When B1 tantalum carbide (face: (1 1 1)) is calculated with DFT-r2SCAN, the share of the equilibrium shape on {111} is 0.0 %.